Simulation summary

## Ba2CaIn2As4 (space group C2/m)
r2SCAN+rVV10 results
electron effective mass along [010]: 0.14 m₀
electron effective mass at 25° from c*: 0.32 m₀
conduction-band effective mass at 3° from [10−1]: 1.5 m₀

## YScGe (space group P-62m)
r2SCAN meta-GGA results
formation enthalpy: -0.85 eV per atom

## SrSnBi (space group Cm)
r2SCAN+rVV10 results
bulk resistivity times mean free path along the axis where the product is largest: 150 ×10⁻¹⁶ Ω m²

## Heusler Fe2MnGe
r2SCAN meta-GGA results
Fe–Ge nearest-neighbor distance: 2.51 Å
Fe–Mn nearest-neighbor distance: 2.51 Å

## SmYS2Br2 (space group Pmm2)
r2SCAN+rVV10 results
remark: 4f levels left out
hull distance: 29 meV per atom
calculated density: 4.31 g cm⁻³

## LaMgGa2Al2 (space group P-3m1)
r2SCAN meta-GGA results
ε2^inter(0.5 eV): 95
ε2^inter(0.75 eV): 73
ε2^inter(1 eV): 51
ε2^inter(1.25 eV): 39
ε2^inter(1.5 eV): 30
ε2^inter(2 eV): 23

## C6H12ClCuNO5 (space group Cc)
r2SCAN+rVV10 results
valence-band effective DOS at 300 K: 7e+20 cm⁻³
separation of the two highest valence bands in the VBM spin channel: 0.00 eV
ΔE to VB top of opposite spin: 0.09 eV

## Y2NiTe (space group Cmcm)
r2SCAN meta-GGA results
bulk resistivity times mean free path along the axis where the product is largest: 132 ×10⁻¹⁶ Ω m²

## high-pressure UO3
r2SCAN meta-GGA results
average U Bader charge: 3.06 e
average O Bader charge: -1.02 e

## Am4OBr6 (space group P63mc)
r2SCAN+rVV10 results
Am-projected spin moment magnitude from a calculation with spin-orbit coupling: 5.91 μB
net spin moment with SOC: 27.46 μB per formula unit

## Hg2NpO4 (space group P-1)
HSE06 hybrid DFT results
calculated bandgap energy: 2.08 eV

## Ag2HgSiS4 (space group Pmn21)
r2SCAN meta-GGA results
E(VB) − E(VB−1): 0.15 eV

## MgSc2Se3 (space group Immm)
r2SCAN meta-GGA results
Mg–Se nearest-neighbor distance: 2.69 Å
Sc–Se nearest-neighbor distance: 2.73 Å

## LaPd2SnP (space group P4/nmm)
r2SCAN meta-GGA results
bulk resistivity times mean free path along the axis where the product is largest: 25.1 ×10⁻¹⁶ Ω m²

## SrMgAu2Al2 (space group P-3m1)
r2SCAN meta-GGA results
electric field gradient Vzz at Sr: -3.20 ×10²¹ V/m²
quadrupole asymmetry parameter for strontium: 0.00
magnitude of the Sr quadrupole coupling constant: 23.6 MHz
Sr NQR frequency ν_NQR (highest line): 3.93 MHz
electric field gradient Vzz at Mg: 0.70 ×10²¹ V/m²
quadrupole asymmetry parameter for magnesium: 0.00

## ZrRhCuSn (space group F-43m)
r2SCAN meta-GGA results
number of electrons in occupied 4d states per Zr atom: 3.2
zirconium 4d band centre (filled states only, Fermi level at zero): -2.61 eV
number of electrons in occupied 4d states per Rh atom: 8.4
rhodium 4d band centre (filled states only, Fermi level at zero): -2.75 eV
number of electrons in occupied 3d states per Cu atom: 9.7
copper 3d band centre (filled states only, Fermi level at zero): -3.34 eV

## Ba6Pd3O (space group Cmc21)
r2SCAN meta-GGA results
density of states at the Fermi energy: 0.67 per eV per atom

## C10H15CaNO9P2 (space group P-1)
r2SCAN+rVV10 results
hull distance: 156 meV per atom
atomisation energy per atom: 4.87 eV per atom
calculated density: 1.78 g cm⁻³

## EuAg5In (space group Pnma)
r2SCAN meta-GGA results
CIE L*: 86
CIE 1976 a* coordinate: 2
CIE 1976 b* coordinate: 2
chroma (C*ab): 3

## Nb3Au (space group Cmmm)
r2SCAN meta-GGA results
volume-normalised absorption cross-section of a small spherical particle in water over 400–700 nm: 13 μm²/μm³
volume-normalised absorption cross-section of a small spherical particle in water over 700–1350 nm: 3.2 μm²/μm³

## CaPd4 (space group I4/m)
r2SCAN meta-GGA results
electric field gradient Vzz at Ca: -0.24 ×10²¹ V/m²
quadrupole asymmetry parameter for calcium: 0.00
magnitude of the Ca quadrupole coupling constant: 0.239 MHz
Ca NQR frequency ν_NQR (highest line): 0.051 MHz
electric field gradient Vzz at Pd: 4.13 ×10²¹ V/m²
quadrupole asymmetry parameter for palladium: 0.14

## UTeSe (space group Pnma)
r2SCAN+rVV10 results
formation enthalpy: -1.30 eV per atom

## LiRhGa5 (space group P4/mmm)
r2SCAN meta-GGA results
formation enthalpy: -0.36 eV per atom

## NaTi2N3 (space group Cmcm)
r2SCAN meta-GGA results
Eg (r2SCAN, no SOC): 0.26 eV

## CoRh3Pt2 (space group C2/m)
r2SCAN meta-GGA results
average Co Bader charge: 0.60 e
average Rh Bader charge: 0.02 e
average Pt Bader charge: -0.33 e

## brannerite-type CuV2O6 (space group C2/m)
HSE06 hybrid DFT results
calculated bandgap energy: 3.31 eV

## ScAlGe (space group Pnma)
r2SCAN meta-GGA results
volume-normalised absorption cross-section of a small spherical particle in water over 400–700 nm: 12 μm²/μm³
volume-normalised absorption cross-section of a small spherical particle in water over 700–1350 nm: 4.7 μm²/μm³

## Mg3Rh4As (space group I4/mmm)
r2SCAN meta-GGA results
Mg–Rh nearest-neighbor distance: 2.60 Å
Rh–As nearest-neighbor distance: 2.60 Å

## FeCo4 (space group I4/m)
r2SCAN meta-GGA results
Fe 3d partial density of states at the Fermi level per eV per Fe atom: 0.38
Co 3d partial density of states at the Fermi level per eV per Co atom: 0.69

## BiMn3O8 (space group P4332)
r2SCAN+U results
magnetic moment at the Bi site: -0.07 μB
magnetic moment at the Mn site: 2.60 μB

## Cr2MnCo (space group F-43m)
r2SCAN meta-GGA results
total magnetic moment per atom: 1.02 Bohr magnetons per atom

## RuRh3Al4 (space group Pmmm)
r2SCAN meta-GGA results
remark: metallic, and in good metals electrons carry most of the heat
electron thermal conductivity ke at 300 K (WF law): 250 W/m-K
bulk modulus divided by modulus of rigidity: 1.69
longitudinal wave speed cL: 6.90 km/s
shear wave velocity: 3.97 km/s
Debye velocity: 4.41 km/s
ΘD: 556 K
κ_min: 1.5 W/m-K